{"compound": "La2PbZrO6", "space_group": "#155", "method": "PBEsol", "hole mass (harmonic mean over directions) [m_e]": 2.094}